Compound	Symmetry	System	Theory	Remark	Result	lab value
trigonal Pb2MgS2Se	P-3m1	-	HSE06	-	calculated density 6.607 g/cm3; nearest-neighbor distance averaged over all atoms 2.855 Å; a-axis lattice constant 4.068 Å; c-axis length 10.20 Å; avg. NN distance at the Mg site (6 neighbors) 2.716 Å	-
Yb2BiTe	R-3m	-	PBEsol	-	calculated density 9.414 g/cm3; nearest-neighbor distance averaged over all atoms 3.106 Å	-
Au	Im-3m	-	r2SCAN	doubtful	calculated density 18.62 g/cm3	Au (fc cubic, Fm-3m): density 19.3 g/cm³ (293 K)
tetragonal Zr5Ga	P4/mmm	-	r2SCAN	-	calculated density 6.636 g/cm3; nearest-neighbor distance averaged over all atoms 3.061 Å; a-axis lattice constant 3.234 Å; c-axis length 12.58 Å; avg. NN distance at the Ga site (12 neighbors) 3.030 Å	-
monoclinic CoTlSi	P21/m	-	PBEsol	-	calculated density 9.946 g/cm3; nearest-neighbor distance averaged over all atoms 2.431 Å; a-axis lattice constant 4.579 Å; length of lattice vector b 4.050 Å; c-axis length 5.454 Å; β (conventional cell) 105.9 °	-
HfZrGe2O8	Cmmm	-	r2SCAN	-	calculated density 6.810 g/cm3; nearest-neighbor distance averaged over all atoms 1.933 Å; a-axis lattice constant 6.510 Å; length of lattice vector b 6.658 Å; c-axis length 6.109 Å; avg. NN distance at the Zr site (6 neighbors) 2.080 Å	-
tetragonal BaAg2Si2	I4/mmm	-	PBEsol	-	calculated density 6.517 g/cm3; nearest-neighbor distance averaged over all atoms 2.689 Å; a-axis lattice constant 4.499 Å; c-axis length 10.31 Å; avg. NN distance at the Si site (5 neighbors) 2.590 Å	-
orthorhombic CoNiAgAl	Pmm2	-	r2SCAN	-	calculated density 7.935 g/cm3; nearest-neighbor distance averaged over all atoms 2.548 Å; a-axis lattice constant 2.755 Å; length of lattice vector b 4.240 Å; c-axis length 4.524 Å; avg. NN distance at the Al site (12 neighbors) 2.638 Å	-
monoclinic Zr3N4	C2/m	-	r2SCAN	-	calculated density 5.748 g/cm3; nearest-neighbor distance averaged over all atoms 2.172 Å; length of lattice vector b 3.244 Å; c-axis length 5.704 Å; β (conventional cell) 105.9 °; avg. NN distance at the Zr site (6 neighbors) 2.234 Å	Zr3N4 (phase not stated): density 5.9 g/cm³
Ba2SrCaBi2Br2	R3m	-	r2SCAN	-	calculated density 4.936 g/cm3; nearest-neighbor distance averaged over all atoms 3.285 Å; a-axis lattice constant 5.400 Å; c-axis length 39.17 Å; average nearest-neighbor distance around Ca (CN = 4) 3.298 Å; average nearest-neighbor distance around Sr (CN = 4) 3.298 Å	-
monoclinic ReSeTe	Pm	-	r2SCAN+D3(BJ)	-	calculated density 9.396 g/cm3; nearest-neighbor distance averaged over all atoms 2.559 Å; a-axis lattice constant 6.085 Å; length of lattice vector b 3.236 Å; c-axis length 7.296 Å; β (conventional cell) 104.9 °	-
monoclinic La2CoRh2Ni	C2/m	-	PBEsol	-	calculated density 9.909 g/cm3; nearest-neighbor distance averaged over all atoms 2.708 Å; a-axis lattice constant 8.862 Å; length of lattice vector b 5.417 Å; c-axis length 5.105 Å; β (conventional cell) 124.7 °	-
orthorhombic Y2NiCu	Amm2	-	PBEsol	-	calculated density 6.220 g/cm3; nearest-neighbor distance averaged over all atoms 2.690 Å; a-axis lattice constant 4.295 Å; length of lattice vector b 3.701 Å; c-axis length 10.08 Å; avg. NN distance at the Y site (7 neighbors) 2.889 Å	-
tetragonal LaTi2NiPd	I4mm	-	r2SCAN	-	calculated density 6.815 g/cm3; nearest-neighbor distance averaged over all atoms 2.652 Å; a-axis lattice constant 4.336 Å; c-axis length 10.36 Å; avg. NN distance at the Ni site (5 neighbors) 2.484 Å	-
In3Ga5N8	P3m1	-	r2SCAN	-	calculated density 6.472 g/cm3; nearest-neighbor distance averaged over all atoms 1.985 Å; a-axis lattice constant 3.312 Å; c-axis length 21.75 Å; avg. NN distance at the N site (4 neighbors) 2.034 Å	-
AlSb	-	(110) in-plane biaxial strain of +2.4%	r2SCAN	-	calculated density 4.037 g/cm3; nearest-neighbor distance averaged over all atoms 2.694 Å; shortest Sb–X distance (X in the first shell) 2.694 Å; d_max from Sb to its first coordination shell 2.725 Å; lattice strain perpendicular to the (110) planes -1.289 %	unstrained AlSb (F-43m): density 4.26 g/cm³ (300 K)